- a free-standing (011) film of 8 cation layers cut from polar orthorhombic (Pca21) HfO2, polar axis c, with 3 NH3 taken up on each face per 37 Å² cell: r2SCAN on r2SCAN+rVV10 geometries (remark: not checked against measurements; includes the effect of the field from its faces' net charge) excess energy per surface area (mean of both faces, relative to the crystal and free NH3 at 0 K) 0.556 J/m², energy relative to the bulk monoclinic (P21/c) phase and free NH3 at 0 K 222.8 meV per cation
- isolated slab with 8 metal-atom layers built from bulk ferroelectric Pca21 Hf₀.₅Zr₀.₅O₂ in the (011) orientation, polar c axis, alternating Hf/Zr planes, 2 × (O → 2 F) per 37 Å² surface cell on each side: one-shot HSE06 on r2SCAN+rVV10 orbitals and geometries (remark: not checked against measurements; includes the effect of the field from its faces' net charge) excess energy per surface area (mean of both faces, relative to the crystal and free HF and H2O at 0 K) -0.325 J/m², energy relative to the bulk monoclinic (P21/c) phase and free HF and H2O at 0 K -29.0 meV per cation
- vacuum-separated ZrO₂ (110) slab containing 4 cation planes and constructed from the tetragonal structure (space group P42/nmc), 2 oxygen per 26 Å² of each face exchanged for 2 fluorine apiece, indices for lattice parameters 3.6, 3.6 and 5.2 Å: r2SCAN on r2SCAN+rVV10 geometries (remark: not checked against measurements; the film left that phase as it relaxed, and what it became depends on the search) excess energy per surface area (mean of both faces, relative to the crystal and free HF and H2O at 0 K) -1.618 J/m², energy relative to the bulk monoclinic (P21/c) phase and free HF and H2O at 0 K -588.2 meV per cation, magnitude of the difference between its faces' vacuum levels 0.00 eV